{"compound": "SrAuP", "space_group": "P-6m2", "system": "Ca substituting for Sr (site 1 of 2), 1 in 12", "method": "r2SCAN+SOC", "remark": "doubtful: it includes the strain energy of another functional's geometry", "substitutional energy [eV]": 0.2}
{"compound": "beta-TaNO", "space_group": "P21/c", "system": "As substituting for N, 1 in 16", "method": "HSE", "substitutional energy [eV]": 6.1}
{"compound": "TaMn2Ge", "space_group": "P4/mmm", "system": "Ta-site Hf, 1 of 8 replaced", "method": "SevenNet-l3i5 (machine-learned potential)", "remark": "doubtful: it relaxed to a cell whose proportions differ from the given one's by over 8%", "substitutional energy [eV]": -0.3}
{"compound": "Fe4CoPt3", "space_group": "C2/m", "system": "Pt-site Cu (next to 4 Co and 8 Fe), 1 of 12 replaced", "method": "MACE-MPA-0 (machine-learned potential)", "substitutional energy [eV]": 1.0}
{"compound": "Zr2Pd9Zn", "space_group": "P4/mmm", "system": "Zr-site Sc, 1 of 4 replaced", "method": "LDA", "remark": "doubtful: it includes the strain energy of another functional's geometry", "substitutional energy [eV]": 0.0}
{"compound": "4H-SiC", "system": "C-site S (site 1 of 2), 1 of 16 replaced", "method": "WC", "remark": "doubtful: it includes the strain energy of another functional's geometry", "substitutional energy [eV]": 2.5}
{"compound": "HgZn5S6", "space_group": "P3m1", "system": "Bi substituting for S (site 5 of 6), 1 in 24", "method": "MACE-MPA-0 (machine-learned potential)", "substitutional energy [eV]": 2.9}
{"compound": "Ta5Si3", "space_group": "Fmmm", "system": "Si-site Pd (9-fold site), 1 of 12 replaced", "method": "mBEEF", "remark": "doubtful: it includes the strain energy of another functional's geometry", "substitutional energy [eV]": 1.2}
{"compound": "Al8Ge", "space_group": "I4/mmm", "system": "Al-site Zn (next to 11 Al and 1 Ge), 1 of 24 replaced", "method": "PET-OMat-S (machine-learned potential)", "substitutional energy [eV]": 0.1}
{"compound": "NbS", "space_group": "P3m1", "system": "Nb-site Sn, 1 of 18 replaced", "method": "SCAN+rVV10", "remark": "doubtful: it includes the strain energy of another functional's geometry", "substitutional energy [eV]": 3.7}
{"compound": "CaCdI4", "space_group": "C2/m", "system": "I-site Te (next to 1 Ca and 2 Cd), 1 of 24 replaced", "method": "PET-OMat-S+D3(BJ) (machine-learned potential)", "substitutional energy [eV]": 1.9}
{"compound": "ZrIrAs", "space_group": "P31m", "system": "As-site Ge (next to 3 Ir and 6 Zr), 1 of 9 replaced", "method": "GGA-PBEsol", "substitutional energy [eV]": -0.1}
{"compound": "ordered HfSe1.5Te0.5", "space_group": "Pm", "system": "Se-site Sb (site 2 of 3), 1 of 12 replaced", "method": "mBEEF", "remark": "doubtful: it includes the strain energy of another functional's geometry", "substitutional energy [eV]": 2.7}
{"compound": "CaTiF6", "space_group": "C2/m", "system": "Ca-site Sr, 1 of 4 replaced", "method": "r²SCAN", "remark": "doubtful: the cells may differ in a second way, such as a distortion that only some of them made, so their differences needn't come from the stated change", "substitutional energy [eV]": 0.1}
{"compound": "Rb2MnF4", "space_group": "C2/m", "system": "Mn-site Bi, 1 of 4 replaced", "method": "GGA-PBEsol", "remark": "doubtful: it relaxed to a cell whose proportions differ from the given one's by over 8%", "substitutional energy [eV]": 2.6}
{"compound": "PtIn2", "space_group": "Fm-3m", "system": "Cr substituting for In, 1 in 16", "method": "GGA-PBEsol", "remark": "doubtful: a missing or small moment may come from starting with too little spin, or none", "substitutional energy [eV]": 2.6}
{"compound": "RaCd2Sb2", "space_group": "P-3m1", "system": "Cd-site Au, 1 of 12 replaced", "method": "r2SCAN+SOC", "remark": "doubtful: it includes the strain energy of another functional's geometry", "substitutional energy [eV]": 0.6}
{"compound": "RbCuTe3", "space_group": "C2/c", "system": "Pd substituting for Cu, 1 in 6", "method": "GGA-PBEsol", "substitutional energy [eV]": -0.5}
{"compound": "ordered Ag2S0.5Se0.5", "space_group": "P4mm", "system": "Ag-site Zn, 1 of 16 replaced", "method": "BEEF-vdW", "substitutional energy [eV]": 0.6}
{"compound": "hexagonal WSi2", "system": "W-site Te, 1 of 9 replaced", "method": "optPBE-vdW", "substitutional energy [eV]": 6.1}
{"compound": "Hf2Ir", "space_group": "Fd-3m", "system": "Hf-site Sc (6-fold site), 1 of 16 replaced", "method": "PET-OMAD-S (machine-learned potential)", "substitutional energy [eV]": -0.1}
{"compound": "In2Al6AsSb7", "space_group": "P3m1", "system": "In-site Pb (next to 3 As and 1 Sb), 1 of 6 replaced", "method": "LDA", "remark": "doubtful: it includes the strain energy of another functional's geometry", "substitutional energy [eV]": 1.0}
{"compound": "Pt4GaSn", "space_group": "P4/mmm", "system": "Ga-site Cd, 1 of 4 replaced", "method": "OFR2", "remark": "doubtful: it includes the strain energy of another functional's geometry", "substitutional energy [eV]": 2.0}
{"compound": "B2 FeSi", "system": "Fe-site Ga, 1 of 16 replaced", "method": "r²SCAN", "substitutional energy [eV]": 4.2}